Simulation summary

At the PBEsol level, the beryllium mercury sulfide BeHgS2 in R3m shows a hole effective mass m_h* harmonically averaged over directions of 0.332 m_e, a Voigt–Reuss–Hill shear modulus of 28.69 GPa, a VRH Young's modulus of 75.74 GPa, a Poisson's ratio (Voigt–Reuss–Hill average) of 0.320 and a polycrystalline longitudinal elastic wave velocity v_l of 4.288 km s⁻¹.
At the r2SCAN level, Cu2CdPbS2Se2 in C2 (on the lattice of Cu2CdGeS2Se2) shows an average distance from each atom to its closest neighbor of 2.316 angstrom and a Pb-site bond length averaged over the 4 nearest neighbours of 2.570 angstrom.
At the PBEsol level, the lead hafnium oxide Pb6HfO8 in Fm-3m (remark: doubtful: the gap is so narrow that the bands may be crossed or inverted) shows a calculated band gap of 0.0 eV.
At the GFN1-xTB (tight binding) level, Ge7Si in P-4m2 shows a volume per atom of 24 Å3/atom.
According to PBEsol, Hf5Ga2C3 in R-3m (at 4 GPa) (remark: without LO-TO splitting) has a highest phonon wavenumber at q = 0 (without LO–TO splitting) of 641 cm^-1.
At the PBEsol level, W3Mo5 in C2 shows a lowest zone-centre optic mode frequency (negative when imaginary) of 130.1 cm^-1, a λ of 0.356 and an electron mean free path (EMFP) at 300 K of 14.19 nm.
According to rVV10, HfSTe7Zr3 in P3m1 has a bulk modulus of 30 GPa.
According to LDA, intermetallic NiIr7 in Fm-3m (remark: doubtful) has a volume per atom of 14 Å3/atom.